{"formula": "LaPdAuAg", "sg": "R3m", "case": "(11-20) surface, 11.5 Å film", "xc": "PET-OMat-S (machine-learned potential)", "surface energy [J/m²]": 0.8}
{"formula": "ScRh4", "sg": "I4/m", "case": "(110) surface, 8.6 Å film", "xc": "DFT (r2SCAN)", "work function [eV]": 4.7}
{"formula": "Nb4TaIr11", "sg": "P4/mmm", "case": "middle pair", "xc": "PET-OMat-S (machine-learned potential)", "interaction energy of the pair (negative for attraction) [eV]": -0.116}
{"formula": "TaWSSe3", "sg": "P-3m1", "case": "Sb replacing Se (SbSe) (site 2 of 3), 1 in 18", "xc": "r2SCAN+D3(BJ)", "substitution energy [eV]": 2.2}